DFT results

Calculations on rock-salt TiC (space group Fm-3m) (at 6 GPa) with MEAM (force field) (remark: without LO-TO splitting) yield a highest zone-center phonon of 690 cm-1.